Calculated properties

* rhombohedral GaAlAsSb [R3m]: PBEsol lattice parameter a 4.171 angstrom, lattice constant c 20.48 angstrom, density ρ 4.736 g cm⁻³, mean NN distance 2.508 angstrom, min. Al–1NN distance 2.518 angstrom, maximum first-shell Al–neighbour separation r_max 2.669 angstrom
* trigonal Zn2SSe [P3m1], ordered P3m1 structure with 25% unlike-atom pairs: Stillinger-Weber (force field) mean atomic volume 21.3 A^3/atom
* tetragonal Ti3ZrO8 [P-4m2]: PBEsol (remark: doubtful) electron effective mass m* 0.79 m0
* cubic LiIrGa2 [Fm-3m], +1.5% (001) biaxial strain: r2SCAN average DOS within approximately ±0.2 eV of the Fermi level 0.358 states/eV per atom, ⟨v_F⟩ 8.618 10⁵ m/s, energy relative to the unstrained structure 0.773 meV/atom, mean in-plane stress σ_∥ (positive = tensile) 0.884 GPa